First-principles data

Calculations on MoOICl3 (No. 1) with rev-vdW-DF2 yield an electron effective mass of 0.95 m₀. Calculations on GaAl2AsSb2 (No. 8) with rSCAN yield an electron effective mass of 0.20 m₀. With HSE12s, we obtain for Na2PdH6 (No. 225) an electron effective mass of 0.42 m₀. With DFT (PBEsol), we obtain for Sc4Cu3AgO8 (No. 44) (remark: doubtful) an electron effective mass of 1.02 m₀. With r2SCAN meta-GGA, we obtain for Y4Cu4O4SeS3 (No. 107) an electron effective mass of 0.35 m₀. Calculations on InGaAl8P8Sb2 (No. 5) with r2SCAN+D3(BJ) yield an electron effective mass of 0.39 m₀. With r2SCAN meta-GGA, we obtain for BSi2P (No. 122) (remark: doubtful) an electron effective mass of 0.30 m₀. Calculations on hafnium germanate (No. 125) with DFT-LDA (remark: doubtful) yield an electron effective mass of 0.99 m₀. With PBEsol+D3(BJ), we obtain for Ba4Zn2PNAs2 (No. 6) an electron effective mass of 0.28 m₀. Calculations on KRhTe2 (No. 164) with DFT (PBEsol) yield an electron effective mass of 0.24 m₀. Calculations on CsKSSe (No. 156) with DFT-LDA yield an electron effective mass of 0.41 m₀. With r2SCAN meta-GGA, we obtain for YScInN3 (P4/nmm) an electron effective mass of 0.40 m₀. With r2SCAN meta-GGA, we obtain for In2PbF4 (No. 139) an electron effective mass of 0.29 m₀. With r2SCAN meta-GGA, we obtain for YScCuS2Te2O14 (P1) (remark: doubtful) an electron effective mass of 4.45 m₀. With r2SCAN meta-GGA, we obtain for In3GaAl2AsP5 (Cm) an electron effective mass of 0.15 m₀. With DFT (PBEsol), we obtain for MgHgZn2Se4 (No. 8) an electron effective mass of 0.08 m₀. Calculations on B2NP (No. 31) with HISS (remark: doubtful) yield an electron effective mass of 0.36 m₀. Calculations on Cu2CaSiTe4 (Fmm2) with r2SCAN meta-GGA yield an electron effective mass of 0.57 m₀. Calculations on Cu4Mg2SiGeSe8 (Amm2) with DFT (PBEsol) yield an electron effective mass of 0.07 m₀. Calculations on GaAl4N5 (No. 87) with r2SCAN meta-GGA yield an electron effective mass of 0.47 m₀. With r2SCAN+rVV10, we obtain for a 2D sheet of aluminum chloride oxide (No. 29) (1L) an electron effective mass of 0.51 m₀. Calculations on a 2D sheet of CoI3 (No. 12) (N = 3 layers) with r2SCAN+rVV10 (remark: doubtful) yield an electron effective mass of 3.98 m₀. Calculations on a 2D sheet of HgNO3I (No. 62) (1L) with rVV10 yield an electron effective mass of 2.01 m₀. With rVV10, we obtain for a 2D sheet of HfNAt (No. 59) (N = 2 layers) an electron effective mass of 0.28 m₀.